DFT results

Formula; Symmetry; Case; Method; Remark; ΔE_sub [eV]
Sr3GeO; Imma, orthorhombic; Bi_Ge defect, site fraction 1/8; DFT (LDA); doubtful: it includes the strain energy of another functional's geometry; -0.59